Computed values

With r2SCAN meta-GGA, we obtain for Ti₂Ba₃O₇ (Imm2, No. 44) (remark: doubtful) a reciprocal of the direction-averaged inverse hole effective mass of 6.163 m_e.
With r2SCAN meta-GGA, we obtain for InCuIrTa (F4̄3m, No. 216) a reciprocal of the direction-averaged inverse hole effective mass of 0.727 m_e, a G_VRH of 32.89 GPa, a polycrystalline Young's modulus (Hill) of 93.74 GPa, a C11 of 213.0 GPa and a C12 of 206.8 GPa.